First-principles data

compound	space group	theory	result
Ba4CuZn2Si20	Ama2	DFT (r2SCAN)	states at the Fermi level per eV per atom of its element (Ba 5d) 0.29; states at the Fermi level per eV per atom of its element (Cu 3d) 0.053; states at the Fermi level per eV per atom of its element (Zn 3d) 0.007; states at the Fermi level per eV per atom of its element (Si 3p) 0.13
PdInSn$_{2}$	P2$_{1}$/m	DFT (r2SCAN)	states at the Fermi level per eV per atom of its element (Pd 4d) 0.24; states at the Fermi level per eV per atom of its element (In 5s) 0.14; states at the Fermi level per eV per atom of its element (In 5p) 0.33; states at the Fermi level per eV per atom of its element (Sn 5s) 0.12; states at the Fermi level per eV per atom of its element (Sn 5p) 0.29
Zr4RuCu	Cmmm	DFT (r2SCAN)	states at the Fermi level per eV per atom of its element (Zr 4d) 0.57; states at the Fermi level per eV per atom of its element (Ru 4d) 0.41; states at the Fermi level per eV per atom of its element (Cu 3d) 0.076
Y$_{2}$ScTe$_{4}$	C2/m	r2SCAN+rVV10	states at the Fermi level per eV per atom of its element (Y 4d) 0.33; states at the Fermi level per eV per atom of its element (Sc 3d) 0.75; states at the Fermi level per eV per atom of its element (Te 5s) 0.002; states at the Fermi level per eV per atom of its element (Te 5p) 0.038
Ba$_{2}$Mg$_{12}$Ga$_{7}$	P$\bar{3}$	DFT (r2SCAN)	states at the Fermi level per eV per atom of its element (Ba 5d) 0.55; states at the Fermi level per eV per atom of its element (Ga 4s) 0.035; states at the Fermi level per eV per atom of its element (Ga 4p) 0.94
TlAgUTe$_{3}$	Cmcm	r2SCAN+rVV10	states at the Fermi level per eV per atom of its element (Tl 6s) 0.004; states at the Fermi level per eV per atom of its element (Tl 6p) 0.025; states at the Fermi level per eV per atom of its element (Ag 4d) 0.021; states at the Fermi level per eV per atom of its element (U 6d) 0.14; states at the Fermi level per eV per atom of its element (U 5f) 1.67; states at the Fermi level per eV per atom of its element (Te 5s) 0.006
CoRh$_{2}$Te$_{4}$	C2/m	DFT (r2SCAN)	states at the Fermi level per eV per atom of its element (Co 3d) 0.47; states at the Fermi level per eV per atom of its element (Rh 4d) 0.21; states at the Fermi level per eV per atom of its element (Te 5s) 0.012; states at the Fermi level per eV per atom of its element (Te 5p) 0.20
CrPt$_{2}$Cu	P4/mmm	DFT (r2SCAN)	states at the Fermi level per eV per atom of its element (Cr 3d) 0.70; states at the Fermi level per eV per atom of its element (Pt 5d) 0.32; states at the Fermi level per eV per atom of its element (Cu 3d) 0.12
Ca$_{4}$Ag$_{3}$Zn	Pmm2	DFT (r2SCAN)	states at the Fermi level per eV per atom of its element (Ca 3d) 0.53; states at the Fermi level per eV per atom of its element (Ag 4d) 0.024; states at the Fermi level per eV per atom of its element (Zn 3d) 0.005
Mg$_{2}$Ag$_{3}$Zn$_{4}$	C2/m	DFT (r2SCAN)	states at the Fermi level per eV per atom of its element (Ag 4d) 0.037; states at the Fermi level per eV per atom of its element (Zn 3d) 0.004
NiRhPtZn	I$\bar{4}$m2	DFT (r2SCAN)	states at the Fermi level per eV per atom of its element (Ni 3d) 0.55; states at the Fermi level per eV per atom of its element (Rh 4d) 0.68; states at the Fermi level per eV per atom of its element (Pt 5d) 0.31; states at the Fermi level per eV per atom of its element (Zn 3d) 0.015
SrCaPd$_{4}$Sn$_{2}$	P$\bar{6}$m2	DFT (r2SCAN)	states at the Fermi level per eV per atom of its element (Sr 4d) 0.34; states at the Fermi level per eV per atom of its element (Ca 3d) 0.25; states at the Fermi level per eV per atom of its element (Pd 4d) 0.26; states at the Fermi level per eV per atom of its element (Sn 5s) 0.040; states at the Fermi level per eV per atom of its element (Sn 5p) 0.83
CuPt$_{2}$RhO$_{6}$	Cmmm	r2SCAN+U	states at the Fermi level per eV per atom of its element (Cu 3d) 0.51; states at the Fermi level per eV per atom of its element (Pt 5d) 0.17; states at the Fermi level per eV per atom of its element (Rh 4d) 1.68; states at the Fermi level per eV per atom of its element (O 2p) 0.14
Y$_{4}$CoGa$_{3}$	Pmm2	DFT (r2SCAN)	states at the Fermi level per eV per atom of its element (Y 4d) 0.73; states at the Fermi level per eV per atom of its element (Co 3d) 0.65; states at the Fermi level per eV per atom of its element (Ga 4s) 0.011; states at the Fermi level per eV per atom of its element (Ga 4p) 0.39
La2Rh3SnGe4	P-4m2	DFT (r2SCAN)	states at the Fermi level per eV per atom of its element (La 5d) 0.49; states at the Fermi level per eV per atom of its element (La 4f) 0.068; states at the Fermi level per eV per atom of its element (Rh 4d) 0.42; states at the Fermi level per eV per atom of its element (Sn 5s) 0.076; states at the Fermi level per eV per atom of its element (Sn 5p) 0.15; states at the Fermi level per eV per atom of its element (Ge 4s) 0.040
TiNiAl	Amm2	DFT (r2SCAN)	states at the Fermi level per eV per atom of its element (Ti 3d) 1.08; states at the Fermi level per eV per atom of its element (Ni 3d) 0.48; states at the Fermi level per eV per atom of its element (Al 3p) 0.23
Cu3Cr4Te8	Imm2	DFT (r2SCAN)	states at the Fermi level per eV per atom of its element (Cu 3d) 0.14; states at the Fermi level per eV per atom of its element (Cr 3d) 0.10; states at the Fermi level per eV per atom of its element (Te 5s) 0.003; states at the Fermi level per eV per atom of its element (Te 5p) 0.29
SnBi$_{2}$Te	P4/nmm	r2SCAN+rVV10	states at the Fermi level per eV per atom of its element (Sn 5s) 0.010; states at the Fermi level per eV per atom of its element (Sn 5p) 0.036; states at the Fermi level per eV per atom of its element (Bi 6s) 0.016; states at the Fermi level per eV per atom of its element (Bi 6p) 0.22; states at the Fermi level per eV per atom of its element (Te 5s) 0.003; states at the Fermi level per eV per atom of its element (Te 5p) 0.032
Ca$_{2}$Ga$_{2}$Sn	Cmmm	DFT (r2SCAN)	states at the Fermi level per eV per atom of its element (Ca 3d) 0.30; states at the Fermi level per eV per atom of its element (Ga 4s) 0.052; states at the Fermi level per eV per atom of its element (Ga 4p) 0.38; states at the Fermi level per eV per atom of its element (Sn 5s) 0.068; states at the Fermi level per eV per atom of its element (Sn 5p) 0.38
La$_{4}$Mg$_{3}$Pd	P4/mmm	DFT (r2SCAN)	states at the Fermi level per eV per atom of its element (La 5d) 1.29; states at the Fermi level per eV per atom of its element (La 4f) 0.11; states at the Fermi level per eV per atom of its element (Pd 4d) 0.15
Rb$_{2}$NaMnBr$_{6}$	Fm$\bar{3}$m	r2SCAN+U+rVV10	states at the Fermi level per eV per atom of its element (Mn 3d) 0.94; states at the Fermi level per eV per atom of its element (Br 4p) 0.55
Ba$_{2}$Pt$_{2}$Sn	C2/c	DFT (r2SCAN)	states at the Fermi level per eV per atom of its element (Ba 5d) 0.53; states at the Fermi level per eV per atom of its element (Pt 5d) 0.40; states at the Fermi level per eV per atom of its element (Sn 5s) 0.042; states at the Fermi level per eV per atom of its element (Sn 5p) 0.82
Hf$_{3}$Ni$_{2}$Rh$_{2}$As$_{4}$	Pm	DFT (r2SCAN)	states at the Fermi level per eV per atom of its element (Hf 5d) 0.57; states at the Fermi level per eV per atom of its element (Ni 3d) 0.56; states at the Fermi level per eV per atom of its element (Rh 4d) 0.85; states at the Fermi level per eV per atom of its element (As 4s) 0.019; states at the Fermi level per eV per atom of its element (As 4p) 0.29
Fe$_{4}$RhPd$_{4}$	I4/mmm	DFT (r2SCAN)	states at the Fermi level per eV per atom of its element (Fe 3d) 0.62; states at the Fermi level per eV per atom of its element (Rh 4d) 0.51; states at the Fermi level per eV per atom of its element (Pd 4d) 0.18